Computed values

Calculations on a 2D sheet of Mo2S3Te [C2/m] (2 monolayers) with r²SCAN+D3(BJ)-ATM yield a hole effective mass (harmonic mean over directions) of 2.256 m0.

With PBEsol, we obtain for KHgS [C2/m] (remark: doubtful) a hole effective mass (harmonic mean over directions) of 1.584 m0.

With PBEsol, we obtain for BiAsS3 [Pnma] (remark: doubtful) a hole effective mass (harmonic mean over directions) of 0.424 m0.

Calculations on a 2D sheet of rhombohedral bismuth(III) telluride (3 monolayers) with LDA yield a hole effective mass (harmonic mean over directions) of 1.041 m0.

With HSEsol, we obtain for CoPTe [Pbca] a hole effective mass (harmonic mean over directions) of 0.402 m0.

Calculations on Ta2WMoO11 [R3m] with HSE06 (remark: doubtful) yield a hole effective mass (harmonic mean over directions) of 2.088 m0.

Calculations on Mg2CoBr6 [P-31m] with r²SCAN+rVV10 (remark: doubtful) yield a hole effective mass (harmonic mean over directions) of 2.772 m0.

Calculations on Sr2YScAg2S2Se4 [C2/m] with r2SCAN yield a hole effective mass (harmonic mean over directions) of 0.451 m0, a G_VRH of 29.32 GPa, an E_Hill of 74.71 GPa, an energy relative to the composition-weighted average of SrYAgSSe2 and SrScAgSSe2 in their Cmcm forms of 1.555 meV per atom, a Poisson's ratio (Voigt–Reuss–Hill average) of 0.274 and a speed of sound (longitudinal, polycrystalline) of 4.239 km/s.

With r²SCAN+rVV10, we obtain for CrAlSe3 [Cmc21] a hole effective mass (harmonic mean over directions) of 0.714 m0 and a highest spin moment of any atom of 3.053 μB.

With HSE06+D3(BJ), we obtain for a 2D sheet of Ga2SeS [P2/m] (1-layer-thick film) (remark: doubtful) a hole effective mass (harmonic mean over directions) of 3.092 m0.

With r2SCAN, we obtain for K2Na2ThO4 [C2/m] (remark: doubtful) a hole effective mass (harmonic mean over directions) of 3.782 m0.

With MS0, we obtain for K4TlInCl6 [C2/m] (remark: doubtful) a hole effective mass (harmonic mean over directions) of 1.175 m0.

With r²SCAN+D3(BJ), we obtain for Al2Ga3P2As3 [Cm] a hole effective mass (harmonic mean over directions) of 0.331 m0.

With BEEF-vdW, we obtain for FeTa2S6 [Cm] (remark: doubtful) a hole effective mass (harmonic mean over directions) of 2.002 m0.

Calculations on a sheet of Bi2Sb2STe5 [P2/m] (2 layers) with rVV10 (remark: doubtful) yield a hole effective mass (harmonic mean over directions) of 0.280 m0.

With r²SCAN+D4+SOC, we obtain for InGa3Se3S [Pm] a hole effective mass (harmonic mean over directions) of 0.367 m0.